Within r²SCAN+rVV10//rev-vdW-DF2, CH3Br* ⟶ CH3* + Br* on the Si-terminated ZrSi2(021) surface (c < a < b) (remark: the same calculation in rev-vdW-DF2 missed its lab check) is found to have an activation barrier relative to the adsorbed reactant of 0.82 eV and an apparent activation energy relative to the gas-phase reactant of 0.23 eV. the reaction CH* → C* + H* on Ni-terminated δ-Ni2Si(100) (axes b < a < c) precovered with 13.4 Si per nm² (lateral cell area: 1.05 nm²) was studied in rev-vdW-DF2 (remark: this method missed its lab check on clean surfaces' barriers), where its activation barrier relative to the adsorbed reactant equals 1.90 eV and its ΔEa,app (covered − clean), with gas-phase reference states equals -0.07 eV. Within r²SCAN+rVV10//rev-vdW-DF2, the elementary step CH3OH* → CH3O* + H* on N(CH3)2-covered Mo(321) with 3.6 preadsorbed N(CH3)2 per nm² (lateral cell area: 1.11 nm²) (remark: the same calculation in rev-vdW-DF2 missed its lab check on clean surfaces' barriers) is found to have an activation barrier relative to the adsorbed reactant of 0.19 eV, a reverse activation barrier from the separately adsorbed products of 2.25 eV and a ΔEa,app (covered − clean), with gas-phase reference states of 0.52 eV. Within r²SCAN+rVV10//rev-vdW-DF2, the reaction CH3NH2* → CH3NH* + H* on Al-terminated Ni2Al3(10-11) (remark: the same calculation in rev-vdW-DF2 missed its lab check) is found to have an activation barrier relative to the adsorbed reactant of 0.93 eV and an apparent activation energy relative to the gas-phase reactant of -0.49 eV. the surface reaction IrCl(CO)3(ads) → IrCl(CO)2(ads) + CO(ads) on Ir(111) at an initial CO coverage of 5.8 nm⁻² (lateral cell area: 1.03 nm²) was studied in RPBE//rev-vdW-DF2 (remark: the layer rearranges into a higher form than its reference, and a lower one may exist), where its activation barrier relative to the adsorbed reactant equals 0.37 eV, its apparent activation energy relative to the gas-phase reactant equals 0.45 eV and its ΔEa,app (covered − clean), with gas-phase reference states equals 1.99 eV. Within RPBE//rev-vdW-DF2, SiHBr3(a) → SiBr3(a) + H(a) on the Si-terminated (110) face of Mo5Si3 (remark: the saddle is mainly another motion than the bond's breaking; the reactant is unbound in this method, so this means little) is found to have an activation barrier relative to the adsorbed reactant of 0.17 eV. the reaction SiIN(C(CH3)(NCH3))(CH3)* → SiN(C(CH3)(NCH3))(CH3)* + I* on Ni/Si-terminated NiSi(010) (axes b < a < c) was studied in rev-vdW-DF2 (remark: this method missed its lab check), where its activation barrier relative to the adsorbed reactant equals 0.05 eV. the reaction SiHF3* → SiF3* + H* on Si-terminated HfSi(210) (axes b < c < a) was studied in rev-vdW-DF2 (remark: this method missed its lab check), where its activation barrier relative to the adsorbed reactant equals 0.13 eV and its apparent activation energy relative to the gas-phase reactant equals -0.91 eV. Within r²SCAN+rVV10//rev-vdW-DF2, the reaction Hf(HN(CH3)2)CpN* → HfCpN* + HN(CH3)2* on Hf/N-terminated HfN(100) (remark: the same calculation in rev-vdW-DF2 missed its lab check) is found to have an activation barrier relative to the adsorbed reactant of 0.39 eV. Within rev-vdW-DF2, the elementary step RuOF4* → RuOF3* + F* on NH-covered Ru(0001) with 7.9 preadsorbed NH per nm² (lateral cell area: 1.02 nm²) (remark: this method missed its lab check on clean surfaces' barriers; the layer rearranges into a higher form than its reference, and a lower one may exist; the barrier may be too high, as the path starts above the reactants' lowest state) is found to have an activation barrier relative to the adsorbed reactant of 0.81 eV. the reaction SiH2CH3* → CH3* + SiH2* on Mo/Si-terminated tetragonal MoSi2(110) was studied in optB88-vdW//rev-vdW-DF2 (remark: the same calculation in rev-vdW-DF2 missed its lab check), where its activation barrier relative to the adsorbed reactant equals 1.15 eV. Within rev-vdW-DF2, the reaction TaCp(NH)* → TaCpN* + H* on N-terminated ε-TaN(10-11) (remark: this method missed its lab check; the barrier may be too low, as DFT didn't follow the whole path) is found to have an activation barrier relative to the adsorbed reactant of 0.69 eV. Within r²SCAN+rVV10//rev-vdW-DF2, the reaction Ti(NH3)CpCl* → TiCpCl* + NH3* on N/Ti-terminated TiN(100) (remark: the same calculation in rev-vdW-DF2 missed its lab check) is found to have an activation barrier relative to the adsorbed reactant of 0.07 eV. Within rev-vdW-DF2, the reaction SiCH3* → CH3* + Si* on Si/Ti-terminated C54-TiSi2(131) (axes a < b < c) (remark: this method missed its lab check) is found to have an activation barrier relative to the adsorbed reactant of 0.59 eV. PtI* → Pt* + I* on Pt(111) was studied in rev-vdW-DF2 (remark: this method missed its lab check), where its activation barrier relative to the adsorbed reactant equals 0.38 eV. the transfer of N(CH3)2 from adsorbed Al(N(CH3)2)(Me-amd) onto the Al/Ru-terminated RuAl(110) surface to leave adsorbed Al(Me-amd) (Me-amd: N,N'-dimethylacetamidinate) was studied in RPBE//rev-vdW-DF2, where its activation barrier relative to the adsorbed reactant equals 0.80 eV. the dissociation step *RhCl(CO)2 → *RhCl(CO) + *CO on O/Rh(211) with 7.5 O atoms per nm² already on the surface (lateral cell area: 1.07 nm²) was studied in RPBE//rev-vdW-DF2 (remark: the layer rearranges into a higher form than its reference, and a lower one may exist; the barrier may be too high, as the path starts above the reactants' lowest state), where its activation barrier relative to the adsorbed reactant equals 0.56 eV. CH2CCHNH* → CH2CCHN* + H* on Al/Cu-terminated θ-CuAl2(101) was studied in r²SCAN+rVV10//rev-vdW-DF2 (remark: the same calculation in rev-vdW-DF2 missed its lab check), where its activation barrier relative to the adsorbed reactant equals 1.98 eV. Within r²SCAN+rVV10//rev-vdW-DF2, CH2NH* → CH2N* + H* on Si/Ti-terminated Ti5Si3(0001) (remark: the same calculation in rev-vdW-DF2 missed its lab check; run without spin, with rev-vdW-DF2's change with spin added; the program warned about an electronic state) is found to have an activation barrier relative to the adsorbed reactant of 0.60 eV and an apparent activation energy relative to the gas-phase reactant of -2.40 eV. CHCC* dissociating to CH* + C2* on Al/Cu-terminated η2 CuAl(001) in the b < c < a axis convention was studied in r²SCAN+rVV10//rev-vdW-DF2 (remark: the same calculation in rev-vdW-DF2 missed its lab check; the surface itself rearranges; a much lower path may exist), where its activation barrier relative to the adsorbed reactant equals 1.98 eV. the dissociation of adsorbed SiH3Br to adsorbed SiH3 and Br on Sc/Si-terminated ScSi(010) (unit cell with c < a < b) was studied in r²SCAN+rVV10//rev-vdW-DF2 (remark: the same calculation in rev-vdW-DF2 missed its lab check; the saddle has no imaginary mode on a rigid slab; it probably has a faster way to split; the saddle is mainly another motion than the bond's breaking), where its activation barrier relative to the adsorbed reactant equals 0.02 eV and its apparent activation energy relative to the gas-phase reactant equals -1.75 eV. Within RPBE//rev-vdW-DF2, SiH2Cl2* → SiHCl2* + H* on Cl-precovered, Si-terminated NiSi2(111) (8.7 Cl/nm²) (lateral cell area: 1.15 nm²) (remark: the surface itself rearranges; the reactant is unbound in this method, so this means little) is found to have an activation barrier relative to the adsorbed reactant of 2.85 eV. the dissociation of adsorbed Al(CH3)2Cl into adsorbed Al(CH3)Cl and CH3 on the Al/Co-terminated CoAl(110) surface bearing 6.6 CO per nm² (lateral cell area: 0.91 nm²) was studied in RPBE//rev-vdW-DF2 (remark: the saddle has no imaginary mode on a rigid slab; the layer rearranges into a higher form than its reference, and a lower one may exist; the reactant is unbound in this method, so this means little), where its activation barrier relative to the adsorbed reactant equals 0.87 eV. the reaction cyclo[C(CHCH)CCCHCH]* → CHCHCCHCHCC* on Al-terminated NiAl(100) was studied in optB88-vdW//rev-vdW-DF2 (remark: the same calculation in rev-vdW-DF2 missed its lab check), where its activation barrier relative to the adsorbed reactant equals 1.86 eV. Within RPBE//rev-vdW-DF2, AlH(CH3)2(ads) → AlH(CH3)(ads) + CH3(ads) on Al3Ti(110) (Al termination, Al precoverage 17.1 nm⁻²) (lateral cell area: 1.4 nm²) (remark: the barrier may be too high, as the path starts above the reactants' lowest state) is found to have an activation barrier relative to the adsorbed reactant of 0.45 eV, a reverse activation barrier from the separately adsorbed products of 0.33 eV and an apparent activation energy relative to the gas-phase reactant of -0.19 eV. SiH3N(CH3)2* dissociation to N(CH3)2* and SiH3* on the Si-terminated Mo3Si(110) surface at a precoverage of 17.7 Mo nm⁻² (lateral cell area: 1.35 nm²) was studied in optB88-vdW//rev-vdW-DF2 (remark: the same calculation in rev-vdW-DF2 missed its lab check on clean surfaces' barriers; it may split as it lands; further bonds break past the saddle), where its activation barrier relative to the adsorbed reactant equals 0.20 eV. Within r²SCAN+rVV10//rev-vdW-DF2, the reaction SiCl4* → SiCl3* + Cl* on Si-terminated TaSi2(10-12) precovered with 17.7 Ta per nm² (1.53 nm² cell) (remark: the same calculation in rev-vdW-DF2 missed its lab check on clean surfaces' barriers; the surface itself rearranges; an adsorbed state may be short-lived; it may split as it lands; the layer has a lower arrangement that the search missed; the path may rise further; only an estimate, as no saddle converged; further bonds break past the saddle) is found to have an activation barrier relative to the adsorbed reactant of 0.11 eV. Within rev-vdW-DF2, the reaction Mo(NH2)(PF3)5* → Mo(PF3)5* + NH2* on Mo/N-terminated β-Mo2N(001) (remark: this method missed its lab check; further bonds break past the saddle) is found to have an activation barrier relative to the adsorbed reactant of 0.51 eV.